Computed values

[RPBE on r2SCAN geometries] Al₃Nb in I4/mmm, tetragonal, vacancy-assisted Ta migration, substitutional on the Al site, paired with V_Al (remark: not checked against measurements; an upper bound; activation energies built on it missed their lab check): E_m in the (001) plane = 1.22 eV, upper limit on the migration energy for diffusion in all three dimensions = 1.69 eV, highest transition-state energy among the impurity hops, referenced to the ground-state impurity–vacancy complex = 1.05 eV